Calculated properties

| compound | space group | case | functional | remark | result |
|---|---|---|---|---|---|
| Ru₅Ga₃ | Cmmm, #65 | - | DFT (PBE) | - | theoretical density 10.55 g/cm³; mean distance to the closest neighbouring atom 2.612 Å; lattice parameter a 6.073 Å; unit-cell edge length b 8.597 Å; cell length c 4.307 Å; ⟨d⟩ from the Ru site to its 12 NNs 2.765 Å |
| B2 NiMn | Pm-3m | at 20 GPa | DFT (PBEsol) | - | free-carrier plasma energy in the c direction 6.183 eV; ρ × λ (directional average) 6.837 10⁻¹⁶ Ω m²; ρ0λ within the basal plane 7.211 10⁻¹⁶ Ω m²; c-axis resistivity scaling figure of merit (ρ0λ) 6.195 10⁻¹⁶ Ω m² |
| pyrochlore Pb2Ta2O7 | Fd-3m | - | AM05 | - | electron band mass 0.99 m_e |
| AuSbTe₂ | P3m1, #156 | - | SevenNet-0 (machine-learned potential) | - | second-order elastic constant C44 0.81 GPa |
| TaPtTe₄ | P2/m, #10 | - | PBE+D3(BJ) | - | ΔHf -0.21 eV/atom |
| NbWO4 | Cmmm | -0.8% uniaxial strain along [100] | DFT (PBEsol) | doubtful: the average over energy may be far from the value at the Fermi level itself, and can even change the other way | density of states within about 0.2 eV of the Fermi energy 0.473 states/eV per atom |
| AuInSn₂ | P3̄m1, #164 | - | DFT (PBE) | without LO-TO splitting | highest-frequency Γ mode without LO–TO splitting 124 cm-1 |
| CoNiGeSi | Pm, #6 | - | PET-OMat-S (machine-learned potential) | - | bulk modulus 160 GPa |
| GeSe | P6₃/mmc, #194 | - | rev-vdW-DF2 | - | density of states within about 0.4 eV of the Fermi energy 0.155 states/eV per atom; total energy with respect to the NaCl-type structure 72.97 meV per atom |
| AuPd2FeGe2 | Pnma | - | DFT (PBE) | - | cell volume per atom 15.4 Å^3/atom |
| Pb₇S₂Se₅ | Immm, #71 | - | DFT (PBE) | - | ΔHf -0.56 eV/atom |
| NiGe | P6₃/mmc, #194 | - | DFT (LDA) | - | density of states within about 0.2 eV of the Fermi energy 0.453 states/eV per atom; average band velocity magnitude at EF 7.164 10⁵ m/s; energy per atom referenced to the Pm3̄m structure -241.5 meV per atom |